Simulation summary

formula & symmetry & case & theory & remark & result & observed \\
\hline
MoRu & Pm-3m & - & GGA-PBE & - & density of states within about 0.2 eV of the Fermi level 1.837 states/eV per atom; mean Fermi velocity 3.622 10⁵ m/s; spin polarisation near the Fermi level 20.76 %; largest spin moment on one atom 0.431 μB; energy relative to the P-3m1 structure 222.0 meV/atom & - \\
ReW2O9 & P4/mmm & - & LAK & doubtful: it includes the strain energy of another functional's geometry & formation energy -2.1 eV/atom & - \\
TiCaO3 & P4mm & - & GW (G0W0 from PBE) & - & calculated smallest direct gap 4.883 eV & TiCaO3 (orthorhombic perovskite, Pnma): smallest direct gap = 3.5 eV (Gamma-Gamma, approximate) \\
delta-WN & P-6m2 & +3% biaxial strain in the (0001) plane & GGA-PBE & - & lattice constant a 2.953 Å; lattice constant c 2.848 Å; density 15.27 g/cm³; mean distance to the nearest neighbour 2.221 Å; shortest distance from W to its first shell of neighbours 2.221 Å; longest distance from W to its first shell of neighbours 2.221 Å & WN (hexagonal, WC type (Bh), P-6m2): a = 2.893, c = 2.826 Å (possibly oxygen-containing); unstrained WN (hexagonal, P-6m2): density = 15940 kg/m³ \\
SnTiSr2O6 & P4/mmm & at 4 GPa & vdW-DF-C09 & - & electron effective mass 0.63 m_e & - \\
Nb3Se4S2 & - & sheet & GGA-PBE & - & calculated band gap 0.0 eV & - \\
NbPb2ScO6 & Pmm2 & - & GGA-PBE & doubtful & electron effective mass 0.79 m_e & - \\
cubic perovskite ZrBaO3 & - & -2% uniaxial strain along [111] & HSE06@PBE & - & calculated band gap 4.9 eV & unstrained ZrBaO3 (cubic perovskite, Pm-3m): band gap = 5.3 eV \\
Al2AsSb & R3m & - & PBE+D3 & - & volume 26 Å³/atom & - \\
NiMn & Amm2 & +3% uniaxial strain along [010], other dimensions held & MEAM (force field) & - & energy relative to the unstrained cell 7.589 meV/atom; uniaxial stress, positive in tension 6.550 GPa & - \\
In4NAs3 & R3m & +2.4% biaxial strain in the (10-10) plane & LDA & - & density of states within about 0.2 eV of the Fermi level 0.119 states/eV per atom; energy relative to the unstrained cell 9.425 meV/atom; mean in-plane stress, positive in tension 2.591 GPa & - \\
Hf2ThO6 & C2/m & - & rVV10 & doubtful: it includes the strain energy of another functional's geometry & formation energy -3.8 eV/atom & - \\
BiSnCu3Ag3 & Pmm2 & - & GGA-PBE & - & volume 18 Å³/atom & - \\
MoWSe4 & P-6m2 & -1.2% biaxial strain in the (0001) plane & GFN1-xTB (tight binding) & - & volume 19 Å³/atom & - \\
SnZnCSe & I2_12_12_1 & - & PET-OMAD-S (machine-learned potential) & - & lowest optical phonon at the zone centre (negative if imaginary) 92.65 cm⁻¹ & - \\
Cu2SiP2 & Pmmm & at 5 GPa & MACE-MPA-0 (machine-learned potential) & doubtful: it relaxed to a cell whose proportions differ from the given one's by over 8% & volume 14 Å³/atom & - \\